Calculated properties

crystal, space group, method, lattice vibrational free energy at 50 K [meV per atom], lattice vibrational free energy at 100 K [meV per atom], lattice vibrational free energy at 200 K [meV per atom], lattice vibrational free energy at 298 K [meV per atom], lattice vibrational free energy at 600 K [meV per atom], lattice vibrational free energy at 1000 K [meV per atom]
InF4, C2/m, r2SCAN+rVV10, 49, 45, 28, 3, -115, -328
Cs2Th(NO3)6, P21/c, DFT-r2SCAN, 98, 95, 81, 60, -35, -210
BaV2(P2O7)2, P-1, r2SCAN+U, 93, 92, 85, 71, -1, -148
Au2Ga2Se3S, C2, DFT-r2SCAN, 26, 19, -7, -44, -200, -466
α-MgH2, P42/mnm, DFT-r2SCAN, 141, 140, 136, 128, 79, -28
Gd2CF2, P-3m1, DFT-r2SCAN, 44, 42, 28, 5, -108, -314
ScAu3, Pmmn, DFT-r2SCAN, 19, 12, -16, -56, -223, -505
VMnAs, P4/nmm, DFT-r2SCAN, 36, 34, 18, -7, -128, -347
AgZnScF6, P-31c, DFT-r2SCAN, 45, 41, 25, 0.0, -117, -330
Pb3SbBr3, P21/m, r2SCAN+rVV10, 11, 0.0, -38, -87, -285, -607
BaSrMgS3, Pnma, r2SCAN+rVV10, 34, 30, 12, -17, -148, -380
Ga2Se2S, Cc, DFT-r2SCAN, 33, 29, 9, -21, -156, -394